Simulation summary

With r2SCAN+rVV10, we obtain for Ba2Sn (space group Fm-3m) a modulus of elasticity in shear of 11 GPa and a Young modulus of 27 GPa.
Calculations on CaAl2Si2-type BaMg2As2 with r2SCAN+rVV10 yield a modulus of elasticity in shear of 37 GPa and a Young modulus of 90 GPa.
With DFT-r2SCAN, we obtain for ScOs2C2 (space group P-3m1) (no spin) a modulus of elasticity in shear of 73 GPa and a Young modulus of 198 GPa.
With DFT-r2SCAN, we obtain for VCo2B4 (space group P4_2/mmc) a modulus of elasticity in shear of 212 GPa and a Young modulus of 518 GPa.